Simulation summary

Crystal & Space group & Theory & Result \\
\hline
SbBO3 & P-1 & r²SCAN+rVV10 & O 2p orbital occupancy per atom 5.0; centroid of the occupied O 2p PDOS (E_VBM = 0) -4.12 eV \\
Ba3In8Ge3 & Immm & r²SCAN & Ge 4s orbital occupancy per atom 1.7; centre of gravity of the occupied Ge 4s states with respect to the Fermi energy -7.76 eV; Ge 4p orbital occupancy per atom 2.7; centre of gravity of the occupied Ge 4p states with respect to the Fermi energy -2.55 eV \\
Ba2Ag6In & P-3m1 & r²SCAN & Ba 5p orbital occupancy per atom 6.0; centre of gravity of the occupied Ba 5p states with respect to the Fermi energy -13.95 eV; Ag 4d orbital occupancy per atom 9.9; centre of gravity of the occupied Ag 4d states with respect to the Fermi energy -4.82 eV; In 5s orbital occupancy per atom 1.6; centre of gravity of the occupied In 5s states with respect to the Fermi energy -5.41 eV \\
La2Pd3AuSn2 & P3m1 & r²SCAN & Au 5d orbital occupancy per atom 9.6; centre of gravity of the occupied Au 5d states with respect to the Fermi energy -4.84 eV; Sn 5s orbital occupancy per atom 1.4; centre of gravity of the occupied Sn 5s states with respect to the Fermi energy -7.69 eV; Sn 5p orbital occupancy per atom 2.8; centre of gravity of the occupied Sn 5p states with respect to the Fermi energy -2.66 eV \\
ScNi2Ga3 & P6/mmm & r²SCAN & Sc 3d orbital occupancy per atom 1.8; centre of gravity of the occupied Sc 3d states with respect to the Fermi energy -1.89 eV; Ni 3d orbital occupancy per atom 8.9; centre of gravity of the occupied Ni 3d states with respect to the Fermi energy -2.07 eV; Ga 4s orbital occupancy per atom 1.0; centre of gravity of the occupied Ga 4s states with respect to the Fermi energy -7.49 eV \\
FeScO3 & Pnma & r²SCAN+U & Fe 3d orbital occupancy per atom 5.7; centroid of the occupied Fe 3d PDOS (E_VBM = 0) -5.55 eV; Sc 3d orbital occupancy per atom 1.2; centroid of the occupied Sc 3d PDOS (E_VBM = 0) -3.09 eV; O 2p orbital occupancy per atom 5.1; centroid of the occupied O 2p PDOS (E_VBM = 0) -2.75 eV \\
Ta2MnRh9 & P4/mmm & r²SCAN & Ta 5d orbital occupancy per atom 3.7; centre of gravity of the occupied Ta 5d states with respect to the Fermi energy -3.30 eV; Mn 3d orbital occupancy per atom 5.5; centre of gravity of the occupied Mn 3d states with respect to the Fermi energy -2.79 eV; Rh 4d orbital occupancy per atom 8.2; centre of gravity of the occupied Rh 4d states with respect to the Fermi energy -2.93 eV \\
CaPtInSn & Cmc21 & r²SCAN & Pt 5d orbital occupancy per atom 9.1; centre of gravity of the occupied Pt 5d states with respect to the Fermi energy -3.60 eV; In 5s orbital occupancy per atom 1.3; centre of gravity of the occupied In 5s states with respect to the Fermi energy -5.88 eV; In 5p orbital occupancy per atom 2.4; centre of gravity of the occupied In 5p states with respect to the Fermi energy -3.17 eV \\
GeV4Se8 & Imm2 & r²SCAN & Ge 4s orbital occupancy per atom 1.4; centre of gravity of the occupied Ge 4s states with respect to the Fermi energy -9.65 eV; Ge 4p orbital occupancy per atom 2.1; V 3d orbital occupancy per atom 3.7; centre of gravity of the occupied V 3d states with respect to the Fermi energy -1.95 eV; Se 4p orbital occupancy per atom 4.5 \\
LaZnAl3 & I4mm & r²SCAN & Al 3p orbital occupancy per atom 2.3; centre of gravity of the occupied Al 3p states with respect to the Fermi energy -3.33 eV \\
Ba2AlIr3O12 & R-3m & r²SCAN & Ba 5p orbital occupancy per atom 5.9; centre of gravity of the occupied Ba 5p states with respect to the Fermi energy -12.56 eV; Al 3p orbital occupancy per atom 0.6; centre of gravity of the occupied Al 3p states with respect to the Fermi energy -5.57 eV; Ir 5d orbital occupancy per atom 6.1; centre of gravity of the occupied Ir 5d states with respect to the Fermi energy -4.96 eV \\
PbCrF5 & C2/c & r²SCAN+U & Pb 6s orbital occupancy per atom 1.9; centroid of the occupied Pb 6s PDOS (E_VBM = 0) -5.00 eV; Pb 6p orbital occupancy per atom 0.6; centroid of the occupied Pb 6p PDOS (E_VBM = 0) -4.36 eV; Cr 3d orbital occupancy per atom 3.8; centroid of the occupied Cr 3d PDOS (E_VBM = 0) -2.19 eV \\
TiPdSb & F-43m & r²SCAN & Sb 5p orbital occupancy per atom 3.8; centre of gravity of the occupied Sb 5p states with respect to the Fermi energy -4.15 eV \\
Sr4As & Pm-3m & r²SCAN+rVV10 & As 4s orbital occupancy per atom 1.9; centre of gravity of the occupied As 4s states with respect to the Fermi energy -10.38 eV; As 4p orbital occupancy per atom 5.0; centre of gravity of the occupied As 4p states with respect to the Fermi energy -2.33 eV \\
La6Sn2Ge & Amm2 & r²SCAN & Sn 5p orbital occupancy per atom 2.9; centre of gravity of the occupied Sn 5p states with respect to the Fermi energy -1.60 eV; Ge 4s orbital occupancy per atom 1.3; centre of gravity of the occupied Ge 4s states with respect to the Fermi energy -7.96 eV; Ge 4p orbital occupancy per atom 2.9; centre of gravity of the occupied Ge 4p states with respect to the Fermi energy -1.87 eV \\
FePd5Au2 & I4/mmm & r²SCAN & Fe 3d orbital occupancy per atom 6.3; centre of gravity of the occupied Fe 3d states with respect to the Fermi energy -4.12 eV; Pd 4d orbital occupancy per atom 9.4; centre of gravity of the occupied Pd 4d states with respect to the Fermi energy -2.53 eV; Au 5d orbital occupancy per atom 9.7; centre of gravity of the occupied Au 5d states with respect to the Fermi energy -4.41 eV \\
Pd6GaGe & I-42m & r²SCAN & Ge 4s orbital occupancy per atom 1.4; centre of gravity of the occupied Ge 4s states with respect to the Fermi energy -9.05 eV; Ge 4p orbital occupancy per atom 2.5; centre of gravity of the occupied Ge 4p states with respect to the Fermi energy -4.40 eV \\
Na2NpS3 & C2/m & r²SCAN & Np 6d orbital occupancy per atom 2.3; Np 5f orbital occupancy per atom 3.9; centroid of the occupied Np 5f PDOS (E_VBM = 0) -0.69 eV; S 3p orbital occupancy per atom 4.8; centroid of the occupied S 3p PDOS (E_VBM = 0) -1.88 eV \\
CaAgPaS4 & Imma & r²SCAN+rVV10 & Ag 4d orbital occupancy per atom 9.9; centroid of the occupied Ag 4d PDOS (E_VBM = 0) -2.37 eV; Pa 6d orbital occupancy per atom 2.7; Pa 5f orbital occupancy per atom 1.7; centroid of the occupied Pa 5f PDOS (E_VBM = 0) -1.08 eV; S 3p orbital occupancy per atom 4.7 \\
MgSnP2O7 & P-1 & r²SCAN & Sn 5s orbital occupancy per atom 1.7; centroid of the occupied Sn 5s PDOS (E_VBM = 0) -3.62 eV; Sn 5p orbital occupancy per atom 1.0; centroid of the occupied Sn 5p PDOS (E_VBM = 0) -4.48 eV; P 3p orbital occupancy per atom 1.1; centroid of the occupied P 3p PDOS (E_VBM = 0) -6.84 eV \\
KBaNpS4 & I4mm & r²SCAN+rVV10 & K 3p orbital occupancy per atom 6.0; centroid of the occupied K 3p PDOS (E_VBM = 0) -13.33 eV; Ba 5p orbital occupancy per atom 6.0; centroid of the occupied Ba 5p PDOS (E_VBM = 0) -12.84 eV; Np 6d orbital occupancy per atom 2.8; Np 5f orbital occupancy per atom 3.9 \\
CrTiF6 & C2/m & r²SCAN+U & Cr 3d orbital occupancy per atom 3.8; centroid of the occupied Cr 3d PDOS (E_VBM = 0) -4.18 eV; Ti 3d orbital occupancy per atom 1.9; centroid of the occupied Ti 3d PDOS (E_VBM = 0) -3.69 eV; F 2p orbital occupancy per atom 5.6; centroid of the occupied F 2p PDOS (E_VBM = 0) -5.87 eV \\
YPd3Ga2 & P6/mmm & r²SCAN & Ga 4p orbital occupancy per atom 2.2; centre of gravity of the occupied Ga 4p states with respect to the Fermi energy -3.60 eV \\
Ag2CuSbTe4 & I-42m & r²SCAN+rVV10 & Sb 5p orbital occupancy per atom 2.8; Te 5s orbital occupancy per atom 1.8; centre of gravity of the occupied Te 5s states with respect to the Fermi energy -11.53 eV; Te 5p orbital occupancy per atom 4.5; centre of gravity of the occupied Te 5p states with respect to the Fermi energy -3.00 eV \\
AgBS4O14 & P21/c & r²SCAN & O 2p orbital occupancy per atom 4.6; centroid of the occupied O 2p PDOS (E_VBM = 0) -4.16 eV \\
CuMg(SeO3)2 & C2/m & r²SCAN+U & Cu 3d orbital occupancy per atom 9.2; centroid of the occupied Cu 3d PDOS (E_VBM = 0) -3.59 eV; Se 4p orbital occupancy per atom 2.2; centroid of the occupied Se 4p PDOS (E_VBM = 0) -4.86 eV; O 2p orbital occupancy per atom 5.0; centroid of the occupied O 2p PDOS (E_VBM = 0) -2.76 eV \\
CsLiSnSe2 & C2/m & r²SCAN+rVV10 & Cs 5p orbital occupancy per atom 6.0; centroid of the occupied Cs 5p PDOS (E_VBM = 0) -8.60 eV; Sn 5s orbital occupancy per atom 1.7; centroid of the occupied Sn 5s PDOS (E_VBM = 0) -5.68 eV; Sn 5p orbital occupancy per atom 2.0; Se 4p orbital occupancy per atom 4.9 \\
Sc4Ru3Al & R-3m & r²SCAN & Sc 3d orbital occupancy per atom 1.8; centre of gravity of the occupied Sc 3d states with respect to the Fermi energy -1.95 eV; Ru 4d orbital occupancy per atom 7.5; centre of gravity of the occupied Ru 4d states with respect to the Fermi energy -1.96 eV; Al 3p orbital occupancy per atom 2.5; centre of gravity of the occupied Al 3p states with respect to the Fermi energy -2.34 eV \\
Rb2CoRh2S4 & Fmmm & r²SCAN & Rb 4p orbital occupancy per atom 6.0; centroid of the occupied Rb 4p PDOS (E_VBM = 0) -11.52 eV; Co 3d orbital occupancy per atom 7.6; centroid of the occupied Co 3d PDOS (E_VBM = 0) -2.23 eV; Rh 4d orbital occupancy per atom 8.0; centroid of the occupied Rh 4d PDOS (E_VBM = 0) -2.36 eV \\
La2SnAs & Cmcm & r²SCAN+rVV10 & La 5d orbital occupancy per atom 2.1; La 4f orbital occupancy per atom 0.1; centre of gravity of the occupied La 4f states with respect to the Fermi energy -1.77 eV; Sn 5s orbital occupancy per atom 1.3; centre of gravity of the occupied Sn 5s states with respect to the Fermi energy -7.28 eV; Sn 5p orbital occupancy per atom 2.7 \\
Ca2CuSi3 & Fmmm & r²SCAN & Cu 3d orbital occupancy per atom 9.8; centre of gravity of the occupied Cu 3d states with respect to the Fermi energy -3.60 eV; Si 3p orbital occupancy per atom 3.5; centre of gravity of the occupied Si 3p states with respect to the Fermi energy -3.02 eV \\
LaRhAl3 & I4mm & r²SCAN & Al 3p orbital occupancy per atom 2.1; centre of gravity of the occupied Al 3p states with respect to the Fermi energy -2.81 eV \\